DFT results

## reaction HCOOH* → HCO* + OH* on Ru(0001) precovered with 1.9 (EtCp) per nm², slab cell with a surface area of 1.59 nm²
rev-vdW-DF2 results
remark: not checked against measurements; an adsorbed state may be short-lived
reaction energy for separately adsorbed reactants and products: -0.37 eV